DFT results

cubic plutonium dodecaboride (Fm-3m), +3% strain applied along the [001] axis by DFT (LDA) => net magnetization 0.32 Bohr magnetons per atom
W2MoCrN4 (P-6) by DFT-HSE06 (remark: doubtful) => maximum atom-resolved spin moment 2.413 Bohr magnetons